DFT results

HSE06 hybrid DFT predicts that YInPbCl6 (P312, No. 149) has a density of 3.311 g/cm³, a mean distance to the nearest neighbour of 2.744 Å, a lattice constant a of 7.303 Å, a lattice constant c of 6.770 Å and a mean distance from the Y site to its 6 nearest neighbours of 2.647 Å. DFT (PBEsol) gives Ta2WFe (P4/mmm) (spins alternating (110) planes) a density of 16.38 g/cm³ and a mean distance to the nearest neighbour of 2.690 Å. r2SCAN meta-GGA gives BaZnC2O6 (R-3m) a density of 4.380 g/cm³, a mean distance to the nearest neighbour of 1.528 Å, a lattice constant a of 5.027 Å, a lattice constant c of 16.77 Å and a mean distance from the Zn site to its 6 nearest neighbours of 2.073 Å. rVV10 gives C46H44N6S2 (P-1) a density of 1.323 g/cm³, a mean distance to the nearest neighbour of 1.158 Å, a lattice constant a of 9.722 Å, a lattice constant b of 9.954 Å, a lattice constant c of 10.71 Å and a mean distance from the S site to its first shell of neighbours of 1.665 Å. r2SCAN meta-GGA predicts that Y2Hf3N4 (P-3m1, No. 164) has a density of 10.06 g/cm³, a mean distance to the nearest neighbour of 2.288 Å, a lattice constant a of 3.298 Å, a lattice constant c of 13.48 Å and a mean distance from the Y site to its 6 nearest neighbours of 2.430 Å. r2SCAN meta-GGA predicts that In3Y4Fe2 (P2/m) has a density of 6.313 g/cm³, a mean distance to the nearest neighbour of 2.782 Å, a lattice constant a of 7.367 Å, a lattice constant b of 3.686 Å, a lattice constant c of 8.235 Å and a β of the conventional cell of 107.2 °. r2SCAN meta-GGA predicts that ZrTiMoO6 (Cm) has a density of 5.739 g/cm³, a mean distance to the nearest neighbour of 2.009 Å, a lattice constant a of 15.20 Å, a lattice constant b of 3.242 Å, a lattice constant c of 4.022 Å and a β of the conventional cell of 104.9 °. r2SCAN meta-GGA predicts that Ir2AgCu4 (R3m, No. 160) has a density of 13.31 g/cm³, a mean distance to the nearest neighbour of 2.565 Å, a lattice constant a of 2.670 Å, a lattice constant c of 45.24 Å and a mean distance from the Ir site to its 12 nearest neighbours of 2.687 Å.